When ordered Mg0.25Hg0.125Zn0.625Se (P3m1) (in the Mg2HgZn5S8 lattice) is calculated with GW (G0W0@PBEsol), the calculated Eg is 1.80 eV. We ran GGA-PBEsol on SrNiSi (P4/nmm) and found that its lowest q = 0 optical phonon frequency ν_opt (minus sign if imaginary) is 85.86 1/cm. When RhCu5 (Cmmm) is calculated with HSE06, the cell volume per atom is 12.3 Å³/atom. We ran SCAN+rVV10 on InSnSb (P3m1) (on the lattice of AuSnSb) (remark: doubtful) and found that its avg. Fermi velocity vF is 9.950 10⁵ m/s.